formula	space group	case	theory	remark	result
lithium–gallium neutral-atom pair in isolation	-	lowest-energy state found, with respect to the isolated atoms	scalar-relativistic LDA	not checked against measurements	pair potential V(r) at r = 2.2 Å -0.799 eV
reaction Co(iPr-dad)2* → Co(CH3CH(CH3)NCHCHNC(CH3)CH3)(iPr-dad)* + H* on Al/Co-terminated CoAl(110)	-	iPr-dad: 1,4-diisopropyl-1,4-diazabutadiene	harmonic transition-state theory on r²SCAN+rVV10//rev-vdW-DF2	the same calculation in rev-vdW-DF2 missed its lab check on barriers; the energy of spin polarization is rev-vdW-DF2's; the program warned about an electronic state; the slab's lower magnetic state isn't used	log10 of the forward rate coefficient in s⁻¹ at 200 °C 12.5; log10 of the forward rate coefficient in s⁻¹ at 300 °C 12.6; log10 of the forward rate coefficient in s⁻¹ at 400 °C 12.7
elementary step Ti(CH3)2(ads) + H(ads) → Ti(CH3)(ads) + CH4(ads) on the Al-terminated (110) surface of Al3Ti	-	-	r²SCAN+rVV10//rev-vdW-DF2	the same calculation in rev-vdW-DF2 missed its lab check; the saddle is only one stage's, and another may be higher; a lower minimum lies just before the saddle; DFT didn't follow the whole path	activation barrier from reactants adsorbed at infinite separation 0.83 eV
the gas-phase reaction Co(triaz)2 → Co(triaz) + triaz	-	triaz: 1,3-diisopropyltriazenido	ωB97M(2)//PBE0-D3(BJ)	not checked against measurements; a ground state's spin is unsure	bond dissociation enthalpy (BDE) at 298 K 372.4 kJ mol⁻¹
tetragonal hafnia	-	P_i	r2SCAN meta-GGA	this charge state isn't settled	nearest-neighbor P-O distance (charge state +5) 1.66 Å; nearest-neighbor P-O distance (charge state +3) 1.60 Å; nearest-neighbor P-O distance (charge state -1) 1.69 Å; nearest-neighbor P-O distance (charge state -2) 1.70 Å
the reaction AlH2(dmap)* → AlH(dmap)* + H* on Al-terminated θ-CuAl2(001)	-	dmap: 1-dimethylamino-2-propoxide	r²SCAN+rVV10//rev-vdW-DF2	this method puts whole depositions too far uphill	energy of reaction with all species adsorbed separately 0.40 eV
cyclo[CH(SiCl3)CHCHCHCH] adsorbed on Si-terminated NbSi2(10-12)	-	-	r²SCAN+rVV10//rev-vdW-DF2	the same calculation in rev-vdW-DF2 missed its lab check	chemisorption or physisorption energy (negative if bound) -1.56 eV; formation energy (gas-phase reference states: HCl, SiH4, CH4, H2) 2.52 eV
amorphous InGaZnO4 of low density (5.24 g/cm³)	-	24 In atoms, defect-free, quenched sample 1	r2SCAN meta-GGA	not checked against measurements; a learned potential made the glass	initial-state In 1s XPS shift (std. dev. over atoms) 0.31 eV; most negative deviation of the initial-state indium 1s binding energy from its mean -0.57 eV; maximum initial-state In 1s binding-energy shift relative to the mean over these atoms 0.59 eV
bare Cu(111)	-	ordered monolayer of the thiol C11H22S (R-SH → RS* + ½ H2, R = undec-10-enyl)	rev-vdW-DF2	this kind of calculation missed its lab check; without the metal adatoms that real thiolates bind	most stable coverage by energy per molecule (among 3.64, 4.55 and 5.21) 3.64 molecules/nm²
H-containing amorphous SiBCN (8 at.% H, simulated as Si28B24N54C8H10)	-	one He atom, bottleneck in one cell, ring of 8 Si + 3 B + 11 N, center 1.95 Å from the closest atom of the pristine glass, closest contact d(He–H) = 1.99 Å	r²SCAN+rVV10	not checked against measurements; the glass is a bond-switching model	activation energy of permeability (peak of the lowest-barrier path across the glass, gas-phase reference) 0.24 eV; diffusion activation energy ED (maximum along the most favourable pathway through the glass, measured from the most stable site) 0.29 eV; zero-point contribution to the permeation barrier 0.04 eV
H_i defect in amorphous In-Ga-Zn oxide, cation ratio In:Ga:Zn = 1:3:6	-	154-atom supercell, sample 6	r²SCAN + transition-state theory	a learned potential made the glass; the activation energy is too high, to judge by measurements	effective activation energy of defect diffusion, charge state +1, 100 to 400 °C 0.87 eV; log10 of the Arrhenius prefactor of the diffusivity in cm²/s for charge +1 between 100 and 400 °C -1.7
quartz (silicon dioxide)	P3_221, trigonal	V_O–As_Si complex, overall spin moment 1 μB when the defect charge is +2, 0 μB when it is +1, metastable arrangement when it is +1	r2SCAN meta-GGA	it has rearranged away from the named sites; an unsure charge correction; such energies were too low in their lab check	vertical emission energy for radiative capture of an electron by the defect in charge state +2 5.10 eV; vertical photoionization energy for hole emission from charge state +2 1.51 eV